DFT results

## BPSG dielectric containing three boron and two phosphorus atoms per 14 silicon atoms (represented by Si28B6P4O75), reaction Si-O + HCl → Si-Cl + H-O of one molecule with one Si-O bond, site selected as typical, Si–O distance 1.6 Å, first shell of 4 O for the attacked Si and 2 Si for the leaving O, Si–O–Si = 138°
r²SCAN+rVV10 results
remark: the glass is a bond-switching model; rough, as the saddle's unstable mode wasn't resolved; the attacked bond doesn't fully break
zero-point energy (ZPE) contribution to the transition state energy, referenced to the isolated molecule and the empty glass: 0.06 eV

## glassy Al2SiO5, reaction Si-O + H2 → Si-H + H-O of one molecule with one Si-O bond, site selected as typical, Si–O distance 1.61 Å, first shell of 4 O for the attacked Si and 2 Si for the leaving O, Si–O–Si = 144°
r²SCAN+rVV10 results
remark: a learned potential made the glass; other bonds change too
zero-point energy (ZPE) contribution to the transition state energy, referenced to the isolated molecule and the empty glass: 0.13 eV

## densified amorphous SiO2, reaction Si-O + HCl → Si-Cl + H-O of one molecule with one Si-O bond, at one 1.65 Å bond picked for a low transition state, with the attacked Si bonded to 4 O, and the leaving O to 2 Si at an angle of 116° to the bond
r²SCAN+rVV10 results
remark: the glass is a bond-switching model; rough, as the saddle's unstable mode wasn't resolved
zero-point energy (ZPE) contribution to the transition state energy, referenced to the isolated molecule and the empty glass: 0.12 eV

## hydrogenated a-Si containing 10 atomic percent hydrogen (represented by H12Si108), reaction Si-Si + CH3OH → Si-OCH3 + H-Si of one molecule with one Si-Si bond, attack on Si bonded to 4 Si at one representative 2.38 Å bond, displacing Si bonded to 4 Si at 96°, 110° and 131° to the breaking bond
r²SCAN+rVV10 results
remark: a learned potential made the glass; other bonds change too; some cells of the glass have a lower form; the highest of 2 saddles
zero-point energy (ZPE) contribution to the transition state energy, referenced to the isolated molecule and the empty glass: -0.14 eV

## β-Si3N4(0001) with 6.0 × 10¹⁴ NH2/cm² and 6.0 × 10¹⁴ NH/cm², etch step (*N)2(*NH)Si(SH) + HCl(g) → (*N)2(*NH)SiCl + H2S(g) (HCl replacing SH), in-plane cell area of 1.50 nm²
r²SCAN+rVV10 results
remark: the saddle may be that of another motion
ΔZPE (separated reactants → TS): 0.00 eV

## glassy GeSe, reaction Ge-Ge + HCl → Ge-Cl + H-Ge of one molecule with one Ge-Ge bond, d(Ge–Ge) = 2.58 Å, site selected for a low-lying TS, attacked Ge (3 Se + 1 Ge), leaving Ge (1 Se + 2 Ge, at 93° and 97° to the bond)
r²SCAN+rVV10 results
remark: a learned potential made the glass; the attacked bond doesn't fully break
zero-point energy (ZPE) contribution to the transition state energy, referenced to the isolated molecule and the empty glass: -0.03 eV
zero-point energy correction to the reaction energy (relative to the free gas and the empty glass): 0.06 eV

## glassy CaMgSi2O6, reaction Si-O + HF → Si-F + H-O of one molecule with one Si-O bond, single site picked for low TS energy, d(Si–O) = 1.6 Å, attacked Si coordination 4 O, leaving O coordination 1 Si + 2 Ca, angles to the bond at that O = 94°, 134°
r²SCAN+rVV10 results
remark: a learned potential made the glass; other bonds change too; rough, as the saddle's unstable mode wasn't resolved; the attacked bond doesn't fully break
zero-point energy (ZPE) contribution to the transition state energy, referenced to the isolated molecule and the empty glass: 0.09 eV